Simulation summary

We ran harmonic transition-state theory on r²SCAN+rVV10//rev-vdW-DF2 on AlI3* + NiCl2* → AlClI3* + NiCl* on NiAl(100) (Al termination) (remark: the same calculation in rev-vdW-DF2 missed its lab check on barriers; close to its periodic image, so may depend on the cell's size; further bonds break past the saddle) and found that its log10 k_fwd (s⁻¹ per site, unit coverages) at 200 °C is 7.1, its log10 k_fwd (s⁻¹ per site, unit coverages) at 300 °C is 8.0 and its log10 k_fwd (s⁻¹ per site, unit coverages) at 400 °C is 8.6.
When the reaction WF6 → WF5* + F* (dissociative adsorption) on bare AlN(10-10) (0.93 nm² cell) is calculated with rev-vdW-DF2//r²SCAN+rVV10 (remark: not checked against measurements; other bonds change too), the energy of reaction, from isolated reactants to product is -6.17 eV.
When the point defect Zr_i in monoclinic ZrO2 (P2_1/c, no. 14) (overall spin moment 0 μB when the defect charge is 0, 1 μB when it is -1, metastable arrangement when it is 0) is calculated with HISS + one-dimensional multiphonon theory with HSE06 coupling (remark: a lower electronic state was found; one vibration describes it poorly; from an extrapolated curve; near or past the s-wave limit, so it only shows fast capture; such values missed their lab check badly, and real capture can be far faster), the electron trapping cross-section at 300 K, direct multiphonon mechanism, trap charge 0 before capture is 5.7e-14 cm².
When an O atom (bonded to 1 In and 2 Zn; 3.72 Å from the defect) at an O vacancy holding one H (charge +1; as H on metal; the missing O was bonded to 2 In and 2 Zn; nearest metals Zn at 1.9 Å, In at 2.1 Å, In at 2.2 Å, Zn at 2.7 Å and Zn at 3.4 Å) in amorphous ternary oxide containing indium and zinc in a mole ratio of 1 to 2 is calculated with LAK on r²SCAN geometries (remark: such values missed their lab check; a learned potential made the glass; includes a lasting rearrangement of the glass), the ¹⁷O quadrupole coupling C_Q (eQV_zz/h) is 4.16 MHz.
When an O atom (neighbours Zn at 1.90 Å (which has 4 O), Zn at 1.92 Å (4 O), Zn at 1.99 Å (4 O), In at 2.19 Å (5 O)) in amorphous In-Ga-Zn-O (In:Ga:Zn = 2:1:3) (sample 7, generated by quenching, no defect introduced) is calculated with LAK ΔSCF on r²SCAN geometries (remark: not checked against measurements; a learned potential made the glass), the ΔBE(O 1s) relative to the O mean in the defect-free film is 0.20 eV.
We ran r²SCAN+rVV10//rev-vdW-DF2 on the reaction Pt(CH3)3(Cp)* → Pt(cyclo[CCHCHCHCH])(CH3)3* + H* on Si-terminated PtSi(011) (axes b < a < c) precovered with 17.7 Pt per nm² (periodic surface cell of 1.58 square nanometres) (remark: the same calculation in rev-vdW-DF2 missed its lab check on clean surfaces' barriers; the surface itself rearranges; the clean surface was searched harder than the layer; it binds differently on the clean surface) and found that its transition-state energy relative to that on the clean surface, both referenced to the gas phase is -0.75 eV.
When one adsorbed Ag atom on an Ru(10-10) substrate is calculated with transition-state theory on RPBE with PBEsol's prefactor (remark: the same calculation in r2SCAN+rVV10 missed its lab check on barriers; the program warned about an electronic state; the slab's magnetism may be an artefact), the surface-diffusion hop rate per path, second-lowest-barrier direction, 25 °C is 51000 s⁻¹, the surface-diffusion hop rate per path, second-lowest-barrier direction, 100 °C is 1.7e+06 s⁻¹, the surface-diffusion hop rate per path, second-lowest-barrier direction, 250 °C is 9e+07 s⁻¹ and the surface-diffusion hop rate per path, second-lowest-barrier direction, 400 °C is 8.2e+08 s⁻¹.
We ran HISS on interstitial H at the interfaces of SiO2 on both polar surfaces of GaN (1.6 Å into the amorphous SiO2 from interface 1, the Ga face, (0001), of GaN against SiO2, bonded to 1 O at charge +1, bonded to 1 Ga at charge -1) (remark: one site in one model; the H stays a proton, with its electrons on the stack's own atoms; the same calculation in HSE06 missed its lab check) and found that its effective correlation energy U_eff at charge state 0 is -1.29 eV.
When gaseous Si(NMe2)(OMe)2 (name: (dimethylamido)dimethoxosilicon) is calculated with G0W0@ωB97X-D3(BJ)//ωB97X-D3(BJ) (remark: not checked against measurements), the binding energy of occupied level 1, counted from the highest, with levels of like energy grouped is 7.5 eV, the binding energy of occupied level 2, counted from the highest, with levels of like energy grouped is 8.9 eV, the binding energy of occupied level 3, counted from the highest, with levels of like energy grouped is 9.5 eV, the binding energy of occupied level 4, counted from the highest, with levels of like energy grouped is 10.8 eV, the binding energy of occupied level 5, counted from the highest, with levels of like energy grouped is 11.1 eV and the binding energy of occupied level 6, counted from the highest, with levels of like energy grouped is 11.6 eV.
When thermal ALD of rhodium on the (100) surface of Rh from (methylcyclopentadienyl)(1,3-cyclohexadiene)rhodium, then O2, then H2 (doses: 10 Pa for 2 s then 100 Pa for 10 s then 100 Pa for 10 s, with 5 s purges, chd: 1,3-cyclohexadiene) is calculated with a mean-field microkinetic model on RPBE//rev-vdW-DF2 (worse than guessing on published processes) (remark: this model missed its lab check; the model has no sink for the precursor's carbon, so any that stays limits growth; saturation is unsure, as dense layers rebuild the surface; no growth of Rh; that may be false, as this functional puts deposition too far uphill), the net growth per cycle (GPC) of Rh at 100 °C is 0.00 atoms/nm², the net growth per cycle (GPC) of Rh at 200 °C is 0.00 atoms/nm² and the net growth per cycle (GPC) of Rh at 300 °C is 0.00 atoms/nm².
When a shorted capacitor of polar (Pca21) Hf0.5Zr0.5O2 (001) between Au(111) electrodes (8 cation planes thick, ordered alloy, fcc Au strained to fit the film, abrupt single-domain model, polarization counted from cubic fluorite, polarized from bottom to top, with one O moved from the film's outermost layer into the electrode at the bottom interface, one per 79 Å², neutral cell, planes counted from the interface that the polarization points away from) is calculated with r²SCAN+rVV10 (remark: not checked against measurements; an electrode reconstructed), the out-of-plane component of the cation–anion relative polar displacement for cation layer 2 is 0.42 Å, the out-of-plane component of the cation–anion relative polar displacement for cation layer 3 is 0.38 Å, the out-of-plane component of the cation–anion relative polar displacement for cation layer 4 is 0.35 Å, the out-of-plane component of the cation–anion relative polar displacement for cation layer 5 is 0.36 Å, the out-of-plane component of the cation–anion relative polar displacement for cation layer 6 is 0.37 Å and the out-of-plane component of the cation–anion relative polar displacement for cation layer 7 is 0.40 Å.
When an O atom (of a hydroxyl; neighbours Zn at 2.03 Å (which has 4 O), In at 2.15 Å (6 O), In at 2.29 Å (6 O); H at 1.011 Å; 1.01 Å from the defect) at interstitial H (charge +1; as a hydroxyl; nearest metals In at 2.6 Å, Zn at 2.7 Å, In at 2.7 Å, Ga at 2.7 Å and In at 3.0 Å) in amorphous In-Ga-Zn-O (In:Ga:Zn = 2:1:2) is calculated with HSE06 on r²SCAN geometries (remark: such values missed their lab check; a learned potential made the glass), the ¹⁷O quadrupole coupling C_Q (eQV_zz/h) is -4.15 MHz and the quadrupolar asymmetry parameter ηQ is 0.42.